When a two-dimensional (2D) nanosheet of tin diselenide (SnSe2) (untwisted bilayer, Se over a subsurface Se site of the other layer) is calculated with rev-vdW-DF2, the E_vac − E_CBM is 5.5 eV.

When a sheet of Bi2Te2Se is calculated with DFT-HSE06, the E_vac − E_CBM is 4.4 eV.

We ran DFT-PBE on a sheet of PtS2 and found that its E_vac − E_CBM is 4.6 eV.

We ran DFT (LDA) on a two-dimensional (2D) nanosheet of hafnium disulfide (HfS2) (two monolayers stacked with a 180° twist, sulfur above hafnium) (remark: doubtful) and found that its E_vac − E_CBM is 5.5 eV.

We ran HSE06@PBE on a two-dimensional (2D) nanosheet of SiSSe (parallel bilayer, Se-on-Se stacking) (remark: doubtful) and found that its E_vac − E_CBM is 5.2 eV.

When a sheet of BiSbTe3 (two layers, turned 180°, Te over a deeper Te) is calculated with PBE+D3(BJ), the E_vac − E_CBM is 4.3 eV.

When a two-dimensional (2D) nanosheet of GaInSSe is calculated with PBEsol+D3, the E_vac − E_CBM is 4.4 eV.

We ran DFT-r2SCAN on a two-dimensional (2D) nanosheet of zirconium disulfide (ZrS2) (bilayer, 180° twist, S above subsurface S) and found that its E_vac − E_CBM is 5.3 eV.